Computed values

Compound & Space group & Theory & DOS at the Fermi level [per eV per atom] \\
\hline
As4Ca2IrPd3 & P-4m2, #115 & r2SCAN & 0.46 \\